Q: What does LDA give for Cu2InGaTe4 (#121) (remark: without LO-TO splitting)?
A: The top optical phonon is 222 cm⁻¹.

Task: estimate the HSE06 result for Be2Zn3Se4Te (#160) (biaxial ε_∥ = -1%, (11-20) plane) (remark: without LO-TO splitting).
Answer: top optical phonon 555 cm⁻¹

Q: What does PBEsol give for indium(I) chloride (InCl) (#63) (biaxial ε_∥ = +1.5%, (001) plane) (remark: without LO-TO splitting)?
A: The top optical phonon is 128 cm⁻¹.

Q: What does SevenNet-l3i5 (machine-learned potential) give for ordered Mg0.75Hg0.25Se (#65) (remark: without LO-TO splitting)?
A: The top optical phonon is 249 cm⁻¹.